According to DFT (r2SCAN), the (111) face of Ir3Fe (space group Pm-3m) has a work function of 5.22 eV.